Computed values

crystal	symmetry	system	method	remark	top optical phonon [cm⁻¹]
monoclinic ZrSnS<sub>4</sub>	P2/m, monoclinic	-	PBE+D3(BJ)	without LO-TO splitting	328
rhombohedral BiSbSeTe<sub>2</sub>	R3m, rhombohedral	-	PET-MAD-S 1.6+D3(BJ) (machine-learned potential)	without LO-TO splitting	175
orthorhombic Ca<sub>2</sub>AgZn	Amm2, orthorhombic	-	DFT-PBEsol	without LO-TO splitting	178
Sc3In2N5	C2/m	-	DFT (r2SCAN)	without LO-TO splitting	594
monoclinic HfZrSe<sub>2</sub>Te<sub>2</sub>	C2/m, monoclinic	-	rev-vdW-DF2	without LO-TO splitting	222
Hf4PtCd	C2/m	-	PET-MAD-S 1.6 (machine-learned potential)	without LO-TO splitting	166
trigonal ordered W<sub>0.5</sub>Mo<sub>0.5</sub>N	P3m1, trigonal	-	DFT-PBEsol	without LO-TO splitting	737
tetragonal ordered Ga<sub>0.2</sub>Al<sub>0.8</sub>P	I-4m2, tetragonal	-	DFT-PBE	without LO-TO splitting	467
Cd2Zn3S4Te	R3m	-	DFT-PBE	without LO-TO splitting	315
Hf2SnS6	C2/m	-	PET-OMAD-S+D3(BJ) (machine-learned potential)	without LO-TO splitting	338
tetragonal Ti<sub>2</sub>MnCo	P4/mmm, tetragonal	-	SevenNet-l3i5 (machine-learned potential)	without LO-TO splitting	267
BaSrHf2O6	I-42m	-	DFT-PBEsol	without LO-TO splitting	802
monoclinic LuGaO<sub>3</sub>	C2/m, monoclinic	-	MACE-MPA-0 (machine-learned potential)	without LO-TO splitting	675
orthorhombic CoNi<sub>2</sub>Al<sub>2</sub>	Imm2, orthorhombic	-	EAM (force field)	doubtful: it relaxed to a cell whose proportions differ from the given one's by over 8%; without LO-TO splitting	439
monoclinic Ba<sub>2</sub>MnO<sub>3</sub>	C2/c, monoclinic	-	PET-OMat-S (machine-learned potential)	not the ground state; without LO-TO splitting	557
rhombohedral ordered AlAs<sub>0.5</sub>Sb<sub>0.5</sub>	R3m, rhombohedral	-	TPSS	without LO-TO splitting	351
rhombohedral Li<sub>2</sub>GeWO<sub>6</sub>	R-3, rhombohedral	-	DFT-PBE	without LO-TO splitting	864
rhombohedral AgAl<sub>6</sub>	R-3, rhombohedral	-	EAM (force field)	without LO-TO splitting	270
AlGa2As3	Cmc21	-	DFT-PBEsol	without LO-TO splitting	351
orthorhombic In<sub>4</sub>GaP<sub>2</sub>As<sub>3</sub>	Imm2, orthorhombic	-	DFT-PBE	without LO-TO splitting	305
Co2AgCu	Cm	-	SevenNet-0 (machine-learned potential)	doubtful: it relaxed to a cell whose proportions differ from the given one's by over 8%; without LO-TO splitting	245
hexagonal graphite (carbon)	-	nanosheet, 4 layers	r2SCAN+rVV10	without LO-TO splitting	1607
monoclinic Sc<sub>5</sub>InN<sub>6</sub>	C2/m, monoclinic	-	SevenNet-l3i5 (machine-learned potential)	without LO-TO splitting	640
MgHg4S5	R3m	-	PET-OMAD-S (machine-learned potential)	without LO-TO splitting	350